At the HSE06 on r2SCAN geometries level, an In atom (bonded to 6 O at 2.09 to 2.47 Å) in amorphous InGaZnO4 (quenched sample no. 5, free of defects) (remark: such values missed their lab check, which had only other elements; a learned potential made the glass) shows a ¹¹⁵In quadrupolar coupling constant C_Q of 141 MHz.
At the transition-state theory on HSE06-D3(BJ)//r2SCAN+rVV10 level, the reaction O-[C5H13O2Si]* + HfCp(NMe2)3 → O-Hf(C5H5)(NMe2)2* + [C5H13O2Si]NMe2 (HfCp(NMe2)3 = (cyclopentadienyl)tris(dimethylamido)hafnium) at a full inhibitor layer of trimethoxy(propyl)silane (bound by Si(nPr)(OMe)3 + H* → SiC5H13O2* + CH4O; 2.8 per nm²) on amorphous SiO2 with 4.1 OH per nm² (1.45 nm² cell, gas at 10 Pa) (remark: not checked against measurements; from a constrained structure, not a true saddle; one patch of a glass that a learned potential made; the slab has a lower form; with estimated vibrations) shows a base-10 logarithm of the unimolecular rate constant from the adsorbed state in s⁻¹ at 250 °C of -34.8.
At the RPBE//rev-vdW-DF2 level, AlHF2_ads on ruthenium (0001) (remark: the same calculation in rev-vdW-DF2 missed its lab check) shows a binding energy to the surface (negative if bound) of -1.78 eV and a formation energy relative to Al(s), HF(g) and H2(g) of -3.86 eV.